r2SCAN+rVV10 run on orthorhombic BiCuTiO₄ in Aem2, orthorhombic finished: formation energy per atom = -2.04 eV/atom
r2SCAN+U run on orthorhombic VO in Pbcm, orthorhombic finished: formation energy per atom = -1.76 eV/atom [measured: VO (face-centred cubic, NaCl type, Fm-3m): formation enthalpy = -432 kJ/mol (298 K)]